* CaZnGa2Al [I-4m2]: DFT (r2SCAN) wavelength of the dip in reflectivity 430 nm, reflectance R(λ_dip) 53 %
* La2PdPt [R-3m]: DFT (r2SCAN) wavelength of the dip in reflectivity 460 nm, reflectance R(λ_dip) 36 %
* Ba2TaNbO6 [Fm-3m]: DFT (r2SCAN) wavelength of the dip in reflectivity 540 nm, reflectance R(λ_dip) 2 %
* RhPd2Bi [P4/mmm]: DFT (r2SCAN) wavelength of the dip in reflectivity 670 nm, reflectance R(λ_dip) 61 %
* Y6As2PTe3 [C2/m]: r2SCAN+rVV10 wavelength of the dip in reflectivity 700 nm, reflectance R(λ_dip) 20 %
* Ti3Mn2Ag [P4/mmm]: DFT (r2SCAN) wavelength of the dip in reflectivity 690 nm, reflectance R(λ_dip) 52 %
* RhCu3Ga3 [P63/m]: DFT (r2SCAN) wavelength of the dip in reflectivity 540 nm, reflectance R(λ_dip) 47 %
* CaNi2SiP [I4mm]: DFT (r2SCAN) wavelength of the dip in reflectivity 540 nm, reflectance R(λ_dip) 31 %